Formula; Symmetry; System; Theory; Remark; CBM effective mass [m₀]; observed
pyrite PtN2; -; -; r²SCAN+rVV10; -; 0.58; -
rh-In2O3; -; -1.5% axial strain in the [1-100] direction; PBEsol; -; 0.15; unstrained In2O3 (Ia-3): electron mass = 0.3 m_e (crystalline)
AsCl5; #12; pressurized to 1 GPa; r²SCAN+D3(BJ); -; 0.49; -
cadmium nickel bromide CdNi2Br6; #162; -; LDA; doubtful; 1.60; -
C22H18O2; #2; pressurized to 2 GPa; LDA; doubtful; 4.65; -
gallium aluminum nitride Ga2Al3N5; #12; -; r²SCAN; doubtful; 0.36; -
Cd2Zn2SSe3; #156; -; TASK; -; 0.18; -
C4H11NO2Se; #31; lattice parameters set to C4H11NO2S values; r²SCAN+rVV10; -; 1.00; -
rubidium niobium oxide Rb3NbO4; #121; +1.5% equibiaxial strain in (100); PBEsol; -; 0.57; -
YBiC3N6; Cm; -; PBEsol; doubtful; 0.81; -
CuAgIn2S3Te; #8; -; HSE06; -; 0.13; -
Fr2AsOF5; I4mm; at 6 GPa; PBEsol; -; 0.75; -
C3H9Br2IO; #15; -; BEEF-vdW; doubtful: the k-points may have missed a band edge, or a crossing of bands; 1.82; -
CaB2O4; #66; -; MS-PBEl; -; 1.07; -
Ga2Si2O7; #12; -; r²SCAN; -; 0.40; -
strontium hafnium zirconium oxide Sr3HfZrO7; #107; lattice parameters set to Sr3HfTiO7 values; r²SCAN; -; 0.52; -
α-quartz GeO2; P3121; -; MGGAC; -; 0.42; -
C7H5N; #7; -; HISS+SOC; -; 1.94; -
ZnAl4As4S; #160; -1.2% equibiaxial strain in (0001); LDA; -; 0.15; -
HfSn3S7Se; #160; biaxially strained by -2.4% in the (0001) plane, cell otherwise fixed; PBEsol; -; 0.38; -
GaGeS3; #162; -; r²SCAN+D3(BJ); -; 0.20; -
FeGe2; P42/mnm; -; HISS; doubtful; 7.02; -
PbCdF4; P4/mmm; -; PBEsol; -; 0.47; -
Ba2Al2O5; P4/mmm; at 20 GPa; WC; -; 0.60; -
beryllium cadmium telluride BeCd6Te7; #146; -; optPBE-vdW; -; 0.07; -
Ga4SeS3; #12; C2/m site ordering, fraction of unlike pairs = 50%; rev-vdW-DF2; -; 0.17; -
Cs6OSe2; #164; lattice parameters set to Rb6OSe2 values; r²SCAN; -; 0.73; -
cesium scandium sulfide CsScS2; #166; -; HSE06; -; 0.49; -
scandium titanium tantalum oxide ScTiTaO6; #163; -; HLE17; doubtful; 2.55; -
β-tetrathiafulvalene (C6H4S4); -; pressurized to 1.5 GPa; HSE06+D3; doubtful; 2.17; -
C16H11ClO; #1; -; LDA; doubtful; 6.07; -
Rb2NaNF6; Fm-3m; -; r²SCAN; -; 1.57; -